* solid Ba(diglyme)2(C2H12B2N)2 (C2H12B2N has SMILES [BH3-][N+]([BH3-])(C)C), molecular solid, P21/c, 4 f.u. per primitive cell: rev-vdW-DF2 volumetric mass density 1.316 g/cm³, cell edge length parallel to the unique axis 16.977 Å
* ruthenium aluminide [Pm$\bar{3}$m, cubic], random distribution of F on the Ru sublattice, 11.8 defects per 100 lattice sites, i.e. 24% of the Ru sublattice: DFT-PBEsol (remark: the lattice partly rebuilt itself on relaxing) mass per unit volume 6.67 g/cm³, volume change relative to the perfect crystal with the same number of lattice sites (uncertainty at least 0.5 percentage points) 2.6 %
* Pr-substituted polar orthorhombic Hf$_{0.5}$Zr$_{0.5}$O$_2$ with Pr on 18.8% of cation sites and 4.69% of the O sites vacant to compensate it, σ = 0, single SQS configuration, Hf$_{13}$Zr$_{13}$Pr$_6$O$_{61}$: r2SCAN+rVV10 (remark: the polar phase is strongly distorted) mass per unit volume 7.867 g/cm³, effective phonon frequency of the polar modes 265 1/cm
* AlSc$_2$ [P6$_3$/mmc, hexagonal], random distribution of Al on the Sc sublattice, 5.9 defects per 100 lattice sites, i.e. 9% of the Sc sublattice: DFT-PBEsol mass per unit volume 3.11 g/cm³, volume change relative to the perfect crystal with the same number of lattice sites (uncertainty at least 0.5 percentage points) -2.0 %